1. amorphous HfO2 with 6.7 F per nm², surface Hf atom (bonded to 6 O, and to F of the adsorbate; 3.7 Å below the adsorbate-free surface's top heavy atom) beside intact adsorbed MoF6, coverage 0.84 per nm²: HSE06 ΔSCF on r2SCAN+rVV10 geometries (remark: its lab check passed, but had no case like this; one small patch, and a learned potential made the glass; the surface is metastable, as it has a lower form; a bond of the surface opens; less sure for a transition metal in a compound) core-level Hf 4f7/2 binding-energy shift (relative to the substrate's own line) 0.29 eV